Simulation summary

Calculations on NiAs2O6 (P-31m) with r2SCAN meta-GGA yield an average volume per atom of 9.7 A^3/atom.